Q: What does r²SCAN give for the (100) surface of Hf2MoPtSi2 (Pmn21) (11.1 Å film)?
A: The WF is 4.03 eV.

Q: What does LDA give for the (10-10) facet of NbTi2C3 (P-3m1) (slab thickness = 10.7 Å)?
A: The WF is 4.24 eV.

Task: estimate the LDA result for the (100) facet of Ti2IrSi2 (P4/mbm) (slab thickness = 6.1 Å).
Answer: WF 4.49 eV

Task: estimate the PBEsol result for the (10-10) surface of MgSc3In2 (P-3m1) (8.6 Å film).
Answer: WF 3.69 eV

Q: What does r2SCAN+rVV10 give for a free-standing 2D crystal of NbCo2Te3 (P21/m) (1L)?
A: The WF is 4.55 eV.

Task: estimate the PBEsol result for the (110) facet of InNiBi (F-43m) (slab thickness = 4.5 Å).
Answer: WF 4.13 eV

Task: estimate the r2SCAN+SOC result for the (001) facet of ScHfAg (Pnma) (slab thickness = 12.0 Å).
Answer: WF 3.78 eV

Q: What does PBEsol give for the (100) surface of Cd2OSe (Pnma) (15.0 Å film)?
A: The WF is 4.98 eV.

Task: estimate the PBEsol result for a (010)-oriented film of TaWMo2 (about 9 Å thick, orientation given in the ordered crystal's axes, with ruthenium in place of the outermost molybdenum).
Answer: WF 4.65 eV

Q: What does PBEsol give for the (010) surface of Nb2Te3 (C2/m) (7.3 Å film)?
A: The WF is 4.60 eV.

Task: estimate the r²SCAN result for the (100) facet of SrRhGa (P4/nmm) (slab thickness = 17.4 Å).
Answer: WF 2.90 eV

Q: What does PBEsol give for the (11-20) facet of CoRhF6 (R-3) (slab thickness = 7.4 Å)?
A: The WF is 7.40 eV.

Task: estimate the PBEsol result for the (10-10) surface of NiAuSn6 (R-3) (9.2 Å film).
Answer: WF 4.08 eV

Q: What does PBEsol give for the (010) facet of MgLa3Pt2AuIn2 (Amm2) (slab thickness = 13.2 Å)?
A: The WF is 2.81 eV.

Q: What does MS1 give for a (101)-oriented film of Sr2BiF2 (about 8 Å thick, orientation given in the ordered crystal's axes, with nitrogen in place of the outermost fluorine)?
A: The WF is 3.50 eV.

Q: What does r²SCAN give for the (311) facet of copper germanide (Cu3Ge) (Pm-3m) (slab thickness = 11.0 Å)?
A: The WF is 4.51 eV.
As measured, Cu3Ge (ε1 (orthorhombic), Pmmn) has a work function of 4.47 eV (film, epitaxial on c-plane sapphire, twinned, average over surface, KPFM).

Q: What does optB88-vdW give for a (0001) film of VCo3 (about 14 Å thick, with Ni for the outermost Co)?
A: The WF is 5.06 eV.

Q: What does r2SCAN-L give for the (110) facet of RuNi4Ga5 (P4/mmm) (slab thickness = 4.2 Å)?
A: The WF is 4.73 eV.

Q: What does PBEsol give for the (11-20) facet of La3As2S (P-3m1) (slab thickness = 12.8 Å)?
A: The WF is 2.93 eV.

Q: What does HISS give for the (10-10) facet of Sc3Ir2Co (P-3m1) (slab thickness = 11.6 Å) (remark: doubtful)?
A: The WF is 3.30 eV.

Q: What does r²SCAN give for the (110) facet of V4Fe5Ga (P4/mmm) (slab thickness = 6.0 Å) (remark: doubtful)?
A: The WF is 4.61 eV.

Task: estimate the r²SCAN result for the (0001) surface of Au3AgSn3 (R-3) (11.5 Å film).
Answer: WF 4.37 eV

Task: estimate the r2SCAN+D3(BJ)-ATM+SOC result for the (100) facet of HfTi2N2 (Immm) (slab thickness = 7.7 Å).
Answer: WF 3.29 eV

Q: What does PBEsol give for the (010) facet of MgZn6Ga2 (Immm) (slab thickness = 7.4 Å)?
A: The WF is 4.31 eV.

Task: estimate the r²SCAN result for the (11-20) facet of Sr6Pt2Au (P-31m) (slab thickness = 11.1 Å).
Answer: WF 2.61 eV

Q: What does HSE06 give for a (10-10) film of Hf6CuTe2 (about 13 Å thick (on the ordered crystal's own axes))?
A: The WF is 3.69 eV.

Q: What does r²SCAN give for the (10-10) facet of BaAu6Ge (R-3m) (slab thickness = 9.8 Å)?
A: The WF is 3.75 eV.

Task: estimate the r²SCAN result for the (010) facet of Cs2ZnSi (Cmcm) (slab thickness = 7.8 Å).
Answer: WF 1.49 eV

Task: estimate the r²SCAN result for the (10-10) facet of YRh2Sn (P63/mmc) (slab thickness = 3.8 Å).
Answer: WF 3.45 eV

Q: What does HSE06 give for the (110) facet of VW3Cr4 (P4/mmm) (slab thickness = 4.2 Å)?
A: The WF is 4.76 eV.

Q: What does PBEsol give for the (10-11) facet of mercury (Hg) (P63/mmc) (slab thickness = 10.0 Å) (remark: doubtful)?
A: The WF is 4.39 eV.
Measurements on Hg (solid, R-3m) find a work function of 4.43 eV (polycrystal, 173 K).

Task: estimate the r2SCAN+SOC result for the (110) surface of TaAu2Cu (P4mm) (6.1 Å film).
Answer: WF 4.64 eV